First-principles data

Ca2Cu2In (#71) was studied in r2SCAN, where its Cu–Cu nearest-neighbor distance equals 2.47 Å, its shortest Cu–In distance equals 2.72 Å and its shortest Ca–Cu distance equals 3.08 Å.
Within r2SCAN+rVV10, AgIn5Te4Se4 (#111) is found to have a shortest In–Se distance of 2.61 Å, a shortest In–Te distance of 2.75 Å and a shortest Ag–Te distance of 2.77 Å.
Within r2SCAN, La6Mg5Bi (#65) is found to have a shortest La–Mg distance of 3.34 Å and a shortest La–Bi distance of 3.43 Å.
Within r2SCAN, La2Mg4PtAu (#38) is found to have a shortest Mg–Pt distance of 2.79 Å, a shortest Mg–Au distance of 2.84 Å, a shortest La–Pt distance of 2.98 Å and a shortest La–Au distance of 3.03 Å.
Within r2SCAN, ScPdZnGa (#216) is found to have a shortest Pd–Zn distance of 2.73 Å, a shortest Sc–Ga distance of 2.73 Å and a shortest Sc–Zn distance of 2.73 Å.
LaNi6As4 (#187) was studied in r2SCAN, where its shortest Ni–As distance equals 2.37 Å and its shortest La–As distance equals 2.98 Å.
Within r2SCAN+rVV10, Sr3AlSb3 (#62) is found to have a shortest Al–Sb distance of 2.72 Å and a shortest Sr–Sb distance of 3.23 Å.
Within r2SCAN, La2CuZn7 (#115) is found to have a Zn–Zn nearest-neighbor distance of 2.45 Å, a shortest Cu–Zn distance of 2.49 Å and a shortest La–Cu distance of 3.26 Å.